DFT results

crystal	case	theory	remark	result
adsorbate-free Mo (110) facet	N atom (bonded to 2 H and C, and to Mo of the surface) of intact adsorbed aniline, adsorbate coverage of 0.89 per nm²	r²SCAN ΔSCF on r²SCAN+rVV10 geometries	its lab check passed, but had no case like this	binding energy E$_b$ of the nitrogen 1s level with respect to the Fermi energy after calibration to one experimental line 400.53 eV
adsorbate-free Ru (0001) facet	N atom (in C2H6N; bonded to 2 C, and to 2 Ru of the surface) of the adsorbed product of the step Hf(NMe2)4 → Hf(NMe2)3* + NMe2*, adsorbate coverage of 0.99 per nm²	r²SCAN ΔSCF on r²SCAN+rVV10 geometries	its lab check passed, but had no case like this; the product may have lower forms	binding energy E$_b$ of the nitrogen 1s level with respect to the Fermi energy after calibration to one experimental line 398.44 eV
adsorbate-free Rh (111) facet	N atom (bonded to H and 2 C, and to Rh of the surface) of intact adsorbed pyrrole, adsorbate coverage of 1.01 per nm²	RPBE ΔSCF on r²SCAN+rVV10 geometries	its lab check passed, but had no case like this	binding energy E$_b$ of the nitrogen 1s level with respect to the Fermi energy after calibration to one experimental line 400.22 eV
β-Si$_3$N$_4$ (0001) with surface densities of 6.0 nm⁻² for NH$_2$ and 6.0 nm⁻² for NH	surface N atom (bonded to 2 H and Si, and to Ga of the adsorbate; donating an H bond to N; level with the adsorbate-free surface's top heavy atom) beside the adsorbed product of the step N-GaMe2* + NH3 → N-GaMe(NH2)* + CH4 (earlier: GaMe3 binds at N-H and loses Me as CH4), adsorbate coverage of 0.67 per nm²	PBEsol ΔSCF on r²SCAN+rVV10 geometries	its lab check passed, but had no case like this; the product may have lower forms	binding energy E$_b$ of the nitrogen 1s level with respect to the vacuum level of the surface without adsorbates (calibrated to one measured line) 403.02 eV; ΔE$_B$(N 1s) relative to the substrate line 2.47 eV
amorphous Al2O3 with 7.2 OH per nm²	N atom (bonded to 3 H, and to Al of the surface) of intact adsorbed NH3, coverage 0.90 per nm²	HSE06 ΔSCF on r²SCAN+rVV10 geometries	one small patch, and a learned potential made the glass; the surface is metastable, as it has a lower form	binding energy E$_b$ of the nitrogen 1s level with respect to the vacuum level of the surface without adsorbates (calibrated to one measured line) 406.78 eV
pristine TiN (100) facet	surface N atom (bonded to 5 Ti, and to Zr of the adsorbate; 0.2 Å above the adsorbate-free surface's top heavy atom) beside intact adsorbed ZrCp(NMe2)3, adsorbate coverage of 0.86 per nm²	RPBE ΔSCF on r²SCAN+rVV10 geometries	its lab check passed, but had no case like this	binding energy E$_b$ of the nitrogen 1s level with respect to the Fermi energy after calibration to one experimental line 397.31 eV; ΔE$_B$(N 1s) relative to the substrate line 0.09 eV
pristine NiAl (110) facet	N atom (bonded to 2 H, and to Al and Ni of the surface) of intact adsorbed NH2, adsorbate coverage of 1.08 per nm²	r²SCAN ΔSCF on r²SCAN+rVV10 geometries	its lab check passed, but had no case like this	binding energy E$_b$ of the nitrogen 1s level with respect to the Fermi energy after calibration to one experimental line 398.00 eV
pristine GaN (10-10) facet	N atom (in C2H6N; bonded to 2 C, and to Ga of the surface) of the adsorbed product of the step SiMe3(NMe2) → SiMe3* + NMe2*, adsorbate coverage of 1.01 per nm²	r²SCAN ΔSCF on r²SCAN+rVV10 geometries	its lab check passed, but had no case like this; the product may have lower forms	binding energy E$_b$ of the nitrogen 1s level with respect to the vacuum level of the surface without adsorbates (calibrated to one measured line) 402.27 eV; ΔE$_B$(N 1s) relative to the substrate line 0.48 eV; N 1s BE shift from the substrate line (initial-state part only) -0.66 eV; final-state contribution to the N 1s core-level shift relative to the substrate peak 1.14 eV
adsorbate-free W (110) facet	N atom (bonded to H, N and C, and to W of the surface) of intact adsorbed 1,2,4-triazole, adsorbate coverage of 0.88 per nm²	PBEsol ΔSCF on r²SCAN+rVV10 geometries	its lab check passed, but had no case like this	binding energy E$_b$ of the nitrogen 1s level with respect to the Fermi energy after calibration to one experimental line 400.66 eV
(101) face of alpha-cristobalite SiO$_2$ carrying 4.9 hydroxyls per square nanometre as single silanols	N atom (in C6H16MoN3; bonded to 2 C and Mo) of the adsorbed product of the step O-Mo(NtBu)2(NMe2)* → O-Mo(NtBu)(NMe2)(NH)* + Me2C=CH2 (earlier: Mo(NtBu)2(NMe2)2 binds at O-H and loses NMe2 as HNMe2), adsorbate coverage of 0.61 per nm²	HSE06 ΔSCF on r²SCAN+rVV10 geometries	its lab check passed, but had no case like this; the product may have lower forms	binding energy E$_b$ of the nitrogen 1s level with respect to the vacuum level of the surface without adsorbates (calibrated to one measured line) 404.17 eV
AlN(0001) with its top Al layer fully capped by NH$_2$ and NH$_3$ in a 3:1 ratio	surface N atom (bonded to 2 H and Al, and to B of the adsorbate; donating 2 H bonds to N; 0.1 Å above the adsorbate-free surface's top heavy atom) beside intact adsorbed BF3, adsorbate coverage of 1.00 per nm²	r²SCAN ΔSCF on r²SCAN+rVV10 geometries	its lab check passed, but had no case like this; the slab has an unscreened polarization field; the slab's own field lowers the top's lines by roughly 0.55 eV against the substrate's	binding energy E$_b$ of the nitrogen 1s level with respect to the vacuum level of the surface without adsorbates (calibrated to one measured line) 402.52 eV; ΔE$_B$(N 1s) relative to the substrate line 1.82 eV; N 1s BE shift from the substrate line (initial-state part only) 0.83 eV
Si(100)-(2×1), with one NH2 and one H on each dimer, and every NH2 on the same side of the row	surface N atom (bonded to 2 H and Si, and to Hf of the adsorbate; 0.1 Å above the adsorbate-free surface's top heavy atom) beside the adsorbed product of the step N-H* + HfCl4 → N-HfCl3* + HCl, coverage 0.85 per nm²	HSE06 ΔSCF on r²SCAN+rVV10 geometries	its lab check passed, but had no case like this; the product may have lower forms	binding energy E$_b$ of the nitrogen 1s level with respect to the vacuum level of the surface without adsorbates (calibrated to one measured line) 403.53 eV
monoclinic HfO2(010) between TiN(001) electrodes	N atom (bonded to 5 Ti at 2.09 to 2.15 Å and 1 La at 2.84 Å; bonded to the added La; in the electrode's outer plane) at La on Hf's site (2.8 Å into the monoclinic HfO2(010) from the electrode's outer plane) in a stack	LAK ΔSCF on r²SCAN geometries	atoms' shifts narrowly missed their lab check; one small model of the interface; the stack has a lower, rebuilt form	binding energy of the nitrogen 1s core level from the Fermi energy, calibrated using one experimental line 396.70 eV; N 1s core-electron binding energy (CEBE) minus its mean inside the electrode without the defect -0.27 eV
hydroxylated monoclinic HfO2(-111), with 2.3 terminal OH and 2.3 bridging OH per nm²	N atom (in C6H18HfN3; bonded to 2 C and Hf, and to Hf of the surface; one of 2 alike) of the adsorbed product of the step O-H* + HfCp(NMe2)3 → O-Hf(NMe2)3* + CpH, coverage 0.76 per nm²	HSE06 ΔSCF on r²SCAN+rVV10 geometries	its lab check passed, but had no case like this; the product may have lower forms	binding energy E$_b$ of the nitrogen 1s level with respect to the vacuum level of the surface without adsorbates (calibrated to one measured line) 403.19 eV
pristine monoclinic ZrO$_2$(-111)	N atom (in C6H18N3Zr; bonded to 2 C and Zr, and to Zr of the surface; N-C 1.46 to 1.47 Å, N-Zr 2.24 Å, N-surface Zr 2.32 Å) of reacted Zr(NMe2)4 (split into C6H18N3Zr (on O and Zr) and C2H6N (on Zr)), adsorbate coverage of 0.75 per nm²	PBEsol ΔSCF on r²SCAN+rVV10 geometries	its lab check passed, but had no case like this; other products may be lower	binding energy E$_b$ of the nitrogen 1s level with respect to the vacuum level of the surface without adsorbates (calibrated to one measured line) 403.39 eV
Ge(100)-(2×1):H with H–Ge–Ge–H dimers	N atom (in C6H18HfN3; bonded to 2 C and Hf; one of 3 alike) of the adsorbed product of the step Ge-H* + Hf(NMe2)4 → Ge-Hf(NMe2)3* + HNMe2, adsorbate coverage of 0.78 per nm²	HSE06 ΔSCF on r²SCAN+rVV10 geometries	its lab check passed, but had no case like this; the product may have lower forms	binding energy E$_b$ of the nitrogen 1s level with respect to the vacuum level of the surface without adsorbates (calibrated to one measured line) 402.95 eV